compound; space group; case; method; remark; result
beta-N4Si3; P6_3/m, hexagonal; H–vacancy complex (H_i–v_N), 3-coordinate N site, mean N–Si bond length 1.73 Å, spin-only moments 1 μB (charge +1) and 0 μB (charge 0), charge +1 in a higher-lying local minimum; HISS; "one charge is never the lowest (negative U); from an extrapolated curve; such barriers missed their lab check, and real ones can be far lower"; classical capture barrier from the configuration-coordinate curves (electron capture at charge +1) 2.04 eV
wurtzite AlN; P63mc; Zn on Al's site next to a vacancy of Al, net spin 2 μB at charge -2 and 1 μB at charge -3, in a metastable form at charge -3; HISS; "the pair isn't bound at some charges; from an extrapolated curve; such barriers missed their lab check, and real ones can be far lower"; "classical capture barrier from the configuration-coordinate curves (electron capture at charge -2) 1.39 eV; classical capture barrier from the configuration-coordinate curves (hole capture at charge -3) 2.33 eV"
3C-CSi; F-43m, cubic; Mn-for-Si substitution, M_tot = 3 μ_B at q = 0, M_tot = 4 μ_B at q = -1; HISS; "the carrier changes its orbital on the way; from an extrapolated curve; such barriers missed their lab check, and real ones can be far lower"; "classical capture barrier from the configuration-coordinate curves (electron capture at charge 0) 0.37 eV; classical capture barrier from the configuration-coordinate curves (hole capture at charge -1) 1.69 eV"
A-type La2O3; -; Bi-for-La substitution, overall spin moment 0 μB when the defect charge is 0, 1 μB when it is -1, metastable arrangement when it is 0; HSE06; "one charge is never the lowest (negative U); from an extrapolated curve; such barriers missed their lab check, and real ones can be far lower"; "classical capture barrier from the configuration-coordinate curves (electron capture at charge 0) 0.02 eV; Marcus capture barrier (electron capture at charge 0) 0.01 eV"
GaInO4Zn; P2/m, monoclinic; vacancy–Ga complex (v_Zn–Ga_Zn), ordered cation arrangement, net magnetization 1 μB (q = 0), 0 μB (q = -1); DD-r2SCAN; "one charge is never the lowest (negative U); from an extrapolated curve; such barriers missed their lab check, and real ones can be far lower"; classical capture barrier from the configuration-coordinate curves (hole capture at charge -1) 0.06 eV
beta-Ga2O3; C2/m; As on Ga's site, on the Ga site with 6 O neighbours at a mean 2.00 Å, net spin 1 μB at charge +1 and 0 μB at charge 0, in a metastable form at charge +1; DD-r2SCAN; "one charge is never the lowest (negative U); such barriers missed their lab check, and real ones can be far lower"; "classical capture barrier from the configuration-coordinate curves (electron capture at charge +1) 0.16 eV; Marcus capture barrier (electron capture at charge +1) 0.12 eV"
anatase (O2Ti); -; N-for-O substitution, overall spin moment 1 μB when the defect charge is +4, 2 μB when it is +3, metastable arrangement when it is +4; DD-r2SCAN; "it has rearranged away from the named sites; one charge is never the lowest (negative U); one vibration describes it poorly; from an extrapolated curve; such barriers missed their lab check, and real ones can be far lower"; "classical capture barrier from the configuration-coordinate curves (electron capture at charge +4) 0.70 eV; Marcus capture barrier (electron capture at charge +4) 0.17 eV"
bixbyite O3Y2; -; Zr-for-Y substitution, 6-coordinate Y site, mean Y–O bond length 2.28 Å, spin-only moments 1 μB (charge 0) and 0 μB (charge -1), charge 0 in a higher-lying local minimum; r2SCAN; such barriers missed their lab check, and real ones can be far lower; classical capture barrier from the configuration-coordinate curves (electron capture at charge 0) 0.17 eV
monoclinic ZrO2; P21/c; interstitial C, net spin 0 μB at charge 0 and 1 μB at charge -1, in a metastable form at charge 0; r2SCAN; "one charge is never the lowest (negative U); the host also self-traps holes; such barriers missed their lab check, and real ones can be far lower"; "classical capture barrier from the configuration-coordinate curves (hole capture at charge -1) 0.63 eV; Marcus capture barrier (hole capture at charge -1) 0.45 eV"
α-Al2O3; R-3c; C on O's site next to a vacancy of O, net spin 0 μB at charge 0 and 1 μB at charge -1; r2SCAN; "a lower electronic state was found; such barriers missed their lab check, and real ones can be far lower"; "classical capture barrier from the configuration-coordinate curves (electron capture at charge 0) 0.49 eV; Marcus capture barrier (electron capture at charge 0) 0.51 eV; Marcus capture barrier (hole capture at charge -1) 1.40 eV"
HfO2; Pca2_1, orthorhombic; W-for-Hf substitution, M_tot = 0 μ_B at q = -4, M_tot = 1 μ_B at q = -5; r2SCAN; "one charge is never the lowest (negative U); an unsure charge correction; one charge would lose its carrier to a band; such barriers missed their lab check, and real ones can be far lower"; classical capture barrier from the configuration-coordinate curves (electron capture at charge -4) 0.24 eV
diamond-cubic Ge; Fd-3m; Pd on Ge's site, net spin 1 μB at charge +1 and 0 μB at charge 0; r2SCAN; "the spin is unsure; one charge would lose its carrier to a band; such barriers missed their lab check, and real ones can be far lower"; classical capture barrier from the configuration-coordinate curves (hole capture at charge 0) 0.02 eV
bixbyite In2O3; -; vacancy–N complex (v_In–N_O), at the In site with 6 O neighbors (average distance 2.19 Å), spin moment 0 μB in the +2 charge state and 1 μB in the +1 charge state; HISS; "it has rearranged away from the named sites; one charge is never the lowest (negative U); such barriers missed their lab check, and real ones can be far lower"; classical capture barrier from the configuration-coordinate curves (electron capture at charge +2) 0.14 eV
zincblende AsGa; F-43m, cubic; Os-for-Ga substitution, M_tot = 0 μ_B at q = +1, M_tot = 1 μ_B at q = 0; HISS; "from an extrapolated curve; such barriers missed their lab check, and real ones can be far lower"; classical capture barrier from the configuration-coordinate curves (electron capture at charge +1) 0.72 eV
c-BN; -; Mn-for-B substitution, overall spin moment 3 μB when the defect charge is +1, 4 μB when it is 0, metastable arrangement when it is +1; DD-r2SCAN; "the carrier changes its orbital on the way; from an extrapolated curve; such barriers missed their lab check, and real ones can be far lower"; classical capture barrier from the configuration-coordinate curves (hole capture at charge 0) 0.83 eV
zincite (OZn); -; vacancy–Mg complex (v_O–Mg_Zn), M_tot = 0 μ_B at q = +2, M_tot = 1 μ_B at q = +1; DD-r2SCAN; "one charge is never the lowest (negative U); the pair isn't bound at some charges; such barriers missed their lab check, and real ones can be far lower"; classical capture barrier from the configuration-coordinate curves (hole capture at charge +1) 0.32 eV